{"compound": "HfTiSe2Te2", "space_group": "P3m1", "system": "iodine substituting for tellurium (site 2 of 4), on 1 of 12 sublattice sites", "method": "rVV10", "substitution energy E_sub [eV]": -0.64}
{"compound": "Al5Sb3Te3", "space_group": "Pm", "system": "P substituting for Te (2-fold site), 1 in 9", "method": "PBEsol", "substitution energy E_sub [eV]": 1.26}
{"compound": "Hf4ZrCu", "space_group": "P4/mmm", "system": "scandium substituting for zirconium, on 1 of 4 sublattice sites", "method": "AM05", "remark": "doubtful: it includes the strain energy of another functional's geometry", "substitution energy E_sub [eV]": 0.05}
{"compound": "PtPS", "space_group": "P2_13", "system": "selenium substituting for sulfur, on 1 of 16 sublattice sites", "method": "PBEsol", "substitution energy E_sub [eV]": 0.32}
{"compound": "GaAl5N5P", "space_group": "R3", "system": "B substituting for Al (site 1 of 3), 1 in 10", "method": "WC", "remark": "doubtful: it includes the strain energy of another functional's geometry", "substitution energy E_sub [eV]": 1.40}
{"compound": "magnesium indium selenide (MgIn2Se4)", "space_group": "I-4", "system": "iodine substituting for selenium, on 1 of 20 sublattice sites", "method": "MS1", "remark": "doubtful: it includes the strain energy of another functional's geometry", "substitution energy E_sub [eV]": 1.41}
{"compound": "LuSBr", "space_group": "Pmmn", "system": "chlorine substituting for sulfur, on 1 of 8 sublattice sites", "method": "vdW-DF-C09", "remark": "doubtful: it includes the strain energy of another functional's geometry", "substitution energy E_sub [eV]": 0.87}
{"compound": "Ca2HfPt7P3", "space_group": "F222", "system": "cobalt substituting for platinum (site 2 of 4), on 1 of 14 sublattice sites", "method": "TM", "remark": "doubtful: it includes the strain energy of another functional's geometry", "substitution energy E_sub [eV]": 0.83}
{"compound": "Sc4TiN4", "space_group": "I4/m", "system": "tungsten substituting for scandium, on 1 of 16 sublattice sites", "method": "SevenNet-0 (machine-learned potential)", "substitution energy E_sub [eV]": 3.37}
{"compound": "La2PoH4", "space_group": "R-3m", "system": "iodine substituting for polonium, on 1 of 4 sublattice sites", "method": "r2SCAN+D4", "remark": "doubtful: it includes the strain energy of another functional's geometry", "substitution energy E_sub [eV]": 0.05}
{"compound": "HfNi2Si2", "space_group": "I4/mmm", "system": "Sn substituting for Si, 1 in 10", "method": "PBEsol", "substitution energy E_sub [eV]": 2.11}
{"compound": "Sc4BiSe2", "space_group": "P2_1/m", "system": "tin substituting for bismuth, on 1 of 4 sublattice sites", "method": "optB88-vdW", "remark": "doubtful: it includes the strain energy of another functional's geometry", "substitution energy E_sub [eV]": -0.01}
{"compound": "Pd2B", "space_group": "Pnnm", "system": "gallium substituting for palladium, on 1 of 16 sublattice sites", "method": "TM", "remark": "doubtful: it includes the strain energy of another functional's geometry", "substitution energy E_sub [eV]": 1.35}
{"compound": "NbNi2Si2", "space_group": "I4/mmm", "system": "Co substituting for Ni, 1 in 10", "method": "TM", "remark": "doubtful: it includes the strain energy of another functional's geometry", "substitution energy E_sub [eV]": 0.18}
{"compound": "HgZn3SeTe3", "space_group": "P3m1", "system": "I substituting for Te (next to 1 Hg and 3 Zn), 1 in 12", "method": "HSE06", "substitution energy E_sub [eV]": 1.20}
{"compound": "4H-carborundum", "system": "rhodium substituting for silicon (site 2 of 2), on 1 of 16 sublattice sites", "method": "LDA", "remark": "doubtful: it includes the strain energy of another functional's geometry", "substitution energy E_sub [eV]": 4.26}
{"compound": "CsAcS2", "space_group": "R-3m", "system": "phosphorus substituting for sulfur, on 1 of 14 sublattice sites", "method": "HSE06", "substitution energy E_sub [eV]": 3.40}
{"compound": "AgCuCdSiTe4", "space_group": "I-4", "system": "gold substituting for cadmium, on 1 of 5 sublattice sites", "method": "r2SCAN", "substitution energy E_sub [eV]": 1.12}
{"compound": "Mo5RuPtAl", "space_group": "Pmm2", "system": "Pd substituting for Pt, 1 in 4", "method": "WC", "remark": "doubtful: it includes the strain energy of another functional's geometry", "substitution energy E_sub [eV]": 0.72}
{"compound": "Mo3GaSe3", "space_group": "P63/m", "system": "Zn substituting for Ga, 1 in 4", "method": "r2SCAN", "remark": "doubtful", "substitution energy E_sub [eV]": 0.47}
{"compound": "Heusler MnCo2Sn", "system": "chromium substituting for tin, on 1 of 8 sublattice sites", "method": "r2SCAN", "remark": "doubtful", "substitution energy E_sub [eV]": 0.71}
{"compound": "Al2BP2As", "space_group": "P3m1", "system": "silicon substituting for arsenic (next to 4 Al), on 1 of 8 sublattice sites", "method": "HSE06", "remark": "doubtful: it includes the strain energy of another functional's geometry", "substitution energy E_sub [eV]": 2.14}
{"compound": "trichromium dicarbide (Cr3C2)", "space_group": "Cmcm", "system": "silicon substituting for carbon (6-fold site), on 1 of 12 sublattice sites", "method": "PBEsol", "substitution energy E_sub [eV]": 3.74}
{"compound": "Cs3As2Cl9", "space_group": "P-3m1", "system": "rubidium substituting for cesium (site 2 of 2), on 1 of 6 sublattice sites", "method": "LDA", "remark": "doubtful: it includes the strain energy of another functional's geometry", "substitution energy E_sub [eV]": 0.31}
{"compound": "tin(IV) sulfide (SnS2)", "space_group": "R-3m", "system": "germanium substituting for tin (site 1 of 2), on 1 of 12 sublattice sites", "method": "rVV10", "substitution energy E_sub [eV]": 0.82}
{"compound": "In3GaP2As2", "space_group": "R3m", "system": "antimony substituting for phosphorus (site 1 of 4), on 1 of 12 sublattice sites", "method": "HSE06", "remark": "doubtful: it includes the strain energy of another functional's geometry", "substitution energy E_sub [eV]": 0.55}
{"compound": "TaPd7", "space_group": "C2/m", "system": "Au substituting for Pd (next to 8 Pd and 4 Ta), 1 in 28", "method": "r2SCAN", "remark": "doubtful", "substitution energy E_sub [eV]": 0.64}
{"compound": "Sc4NS", "space_group": "C2/m", "system": "chlorine substituting for nitrogen, on 1 of 6 sublattice sites", "method": "PET-OMat-S (machine-learned potential)", "substitution energy E_sub [eV]": 1.44}
{"compound": "germanium(IV) sulfide (GeS2)", "space_group": "I-42d", "system": "vanadium substituting for germanium, on 1 of 16 sublattice sites", "method": "LDA", "remark": "doubtful: it includes the strain energy of another functional's geometry", "substitution energy E_sub [eV]": -0.80}
{"compound": "SnGe2STe2", "space_group": "P3m1", "system": "Al substituting for Ge (next to 3 S and 3 Te), 1 in 8", "method": "PBEsol", "substitution energy E_sub [eV]": -0.30}
{"compound": "CuAu-ordered copper indium disulfide", "system": "phosphorus substituting for indium, on 1 of 8 sublattice sites", "method": "r2SCAN", "substitution energy E_sub [eV]": 3.19}
{"compound": "Ta4AuSiC2", "space_group": "P-6m2", "system": "cadmium substituting for gold, on 1 of 4 sublattice sites", "method": "r2SCAN+SOC", "substitution energy E_sub [eV]": 0.58}